Computed values

Task: estimate the r2SCAN+rVV10 result for the reaction Nb-O + H2S → Nb-SH + H-O of one molecule with one Nb-O bond in Nb2O5 glass (once the molecule has reacted with one 2.01 Å bond between the attacked Nb (bonded to 5 O) and the leaving O (bonded to 2 Nb, bond angle 151°), selected for its low transition state) (remark: a learned potential made the glass; other bonds change too; the attacked bond doesn't fully break).
Answer: Nb–O distance (attacked atom to leaving atom) 2.19 Å, Nb–S_mol distance at the attacked Nb 2.84 Å, distance of the transferred hydrogen atom from the molecule's sulfur atom 4.07 Å and separation between the departing oxygen and the hydrogen being transferred 1.02 Å